First-principles data

TlNi17Nb3Ta2Sb2 (space group P4/mmm, #123) by r2SCAN => Wulff-shape surface energy Σγ_hkl A_hkl/ΣA_hkl 0.65 J/m2, area fraction of the dominant facet family in the Wulff shape 79 %, equilibrium morphology flatness 6.88, elongation of the Wulff shape 1, sphericity Ψ of the equilibrium particle shape 0.53, energy of formation of a 5 nm nanocrystal -0.124 eV atom⁻¹